| Formula | Space group | Functional | Remark | Formation energy [eV per atom] |
|---|---|---|---|---|
| CaCl2H2K2 | P4/mmm | MS2 | doubtful: it includes the strain energy of another functional's geometry | -1.36 |
| C2GeSn3 | P63mc | DFT-PBE | - | 0.78 |